Calculated properties

Within WC, BiAg3O4 in P-43m is found to have an average volume per atom of 17 Å³ per atom.
Within HSE06 hybrid DFT, SnZnCa in P63/mmc is found to have a density of states N(E) averaged over approximately EF ± 0.2 eV of 0.088 states/eV per atom.
Within PBEsol+SOC, CdCaPH in P63mc is found to have an electron effective mass m* of 0.44 m_0.
Within HSE06 hybrid DFT, SnZnAgNaS4 in I-4 is found to have an average volume per atom of 24 Å³ per atom.